Simulation summary

HSE06-D3(BJ)//r²SCAN+rVV10 gives the reaction [C2HN3]H* + RuO4 → [C2HN3]ORuO2(OH)* at a full inhibitor layer of 1,2,4-triazole (bound by triazole + OH* → C2H2N3* + H2O; 3.4 per nm²), less one molecule per cell, on a-SiO$_{2}$ slab with 4.1 surface OH per nm² (cell footprint 1.45 nm²) (remark: not checked against measurements; from a constrained structure, not a true saddle; one patch of a glass that a learned potential made; the slab has a lower form) an apparent activation energy relative to the separated reactants of 0.34 eV and an E$_{TS}$ − E$_{IS}$, with the adsorbed state as initial state (IS) of 0.89 eV.
ωB97M-V//r²SCAN+rVV10 gives the reaction O-[C4H12NSi]* + Mo(NtBu)2(NMe2)2 → O-Mo(NtBu)2(NMe2)* + [C4H12NSi]NMe2 (Mo(NtBu)2(NMe2)2 = bis(tert-butylimido)bis(dimethylamido)molybdenum) at a full inhibitor layer of bis(dimethylamino)dimethylsilane (bound by SiMe2(NMe2)2 + H* → SiC4H12N* + C2H7N; 1.8 per nm²) on a-Al$_{2}$O$_{3}$ slab with 7.2 surface OH per nm² (cell footprint 1.11 nm²) (remark: not checked against measurements; a higher saddle may lie on the way; an unconfirmed saddle; one patch of a glass that a learned potential made; the slab has a lower form) an apparent activation energy relative to the separated reactants of 2.42 eV.
rev-vdW-DF2//r²SCAN+rVV10 gives the reaction [C4H9S]* + HfCl4 → Cl* + [C4H9S]HfCl3 at a full inhibitor layer of butanethiol (bound by BuSH → C4H9S* + ½ H2; 5.9 per nm²) on pristine Mo(110) (cell footprint 1.54 nm²) (remark: not checked against measurements; from a constrained structure, not a true saddle; the top may be a constrained point on the way into the layer) an apparent activation energy relative to the separated reactants of 2.98 eV.
rev-vdW-DF2//r²SCAN+rVV10 predicts that the reaction Ru(tmm)(CO)3 → Ru(tmm)(CO)2* + CO (Ru(tmm)(CO)3 = tricarbonyl(trimethylenemethane)ruthenium) at a full inhibitor layer of 2,2,6,6-tetramethyl-3,5-heptanedione (enol) (bound by Hthd + NH2* → C11H19O2* + NH3; 1.7 per nm²), less one molecule per cell, on amorphous Si3N4 with 4.3 NH2 and 4.3 NH per nm² (1.16 nm² cell) (remark: not checked against measurements; its edge-sharing tetrahedra may be unusually reactive; one patch of a glass that a learned potential made; the reference layer relaxed to a lower form; the slab has a lower form) has an apparent activation energy relative to the separated reactants of 1.25 eV, an E$_{TS}$ − E$_{IS}$, with the adsorbed state as initial state (IS) of 1.88 eV, a ΔE$_{TS}$ = E$_{TS}$(with inhibitor) − E$_{TS}$(without inhibitor), best site on each surface of 0.27 eV, an energy change of reaction from isolated reactants to adsorbed products of 0.75 eV and a net reaction energy with reactants and products at infinite separation of 0.99 eV.
rev-vdW-DF2//r²SCAN+rVV10 gives the reaction Ru(dmbd)(CO)3 → Ru(dmbd)(CO)3* (between the inhibitors; Ru(dmbd)(CO)3 = tricarbonyl(2,3-dimethylbutadiene)ruthenium) at a full inhibitor layer of acetylacetone (enol) (bound by Hacac → C5H7O2* + ½ H2; 2.5 per nm²), less one molecule per cell, on pristine Ru(0001) (cell footprint 1.57 nm²) (remark: not checked against measurements; the top may be a constrained point on the way into the layer) an apparent activation energy relative to the separated reactants of -0.19 eV and an E$_{TS}$ − E$_{IS}$, with the adsorbed state as initial state (IS) of 0.49 eV.
optB88-vdW//r²SCAN+rVV10 predicts that the reaction [CH3O3S]* + HfCp(NMe2)3 → NMe2* + [CH3O3S]Hf(C5H5)(NMe2)2* (HfCp(NMe2)3 = (cyclopentadienyl)tris(dimethylamido)hafnium) at a full inhibitor layer of methanesulfonic acid (bound by MeSO3H → CH3SO3* + ½ H2; 6.1 per nm²), less one molecule per cell, on pristine W(110) (cell footprint 1.48 nm²) (remark: not checked against measurements; a lower path may exist; from a constrained structure, not a true saddle) has an apparent activation energy relative to the separated reactants of 4.85 eV and an E$_{TS}$ − E$_{IS}$, with the adsorbed state as initial state (IS) of 5.89 eV.
rev-vdW-DF2//r²SCAN+rVV10 predicts that the reaction [C2H3O2]* + Hf(MeCp)2Me2 → Me* + [C2H3O2]Hf(MeCp)2Me* (Hf(MeCp)2Me2 = dimethylbis(methylcyclopentadienyl)hafnium) at a full inhibitor layer of acetic acid (bound by AcOH + OH* → C2H3O2* + H2O; 6.7 per nm²) on a-HfO$_{2}$ slab with 6.7 surface OH per nm² (cell footprint 1.19 nm²) (remark: not checked against measurements; from a constrained structure, not a true saddle; one patch of a glass that a learned potential made) has an apparent activation energy relative to the separated reactants of 1.39 eV and an E$_{TS}$ − E$_{IS}$, with the adsorbed state as initial state (IS) of 2.12 eV.